Task: estimate the r2SCAN+D4 result for a neutral gallium-on-aluminum antisite in ordered CaGa0.5Al0.5 (space group Cmcm, orthorhombic) (32-atom supercell, referenced to the pure elements).
Answer: formation energy E_f -0.21 eV